DFT results

| Crystal | Space group | Functional | Remark | Top optical phonon [cm-1] |
|---|---|---|---|---|
| NiCr₃ | Pm3̄n | PET-OMat-S (machine-learned potential) | without LO-TO splitting | 284 |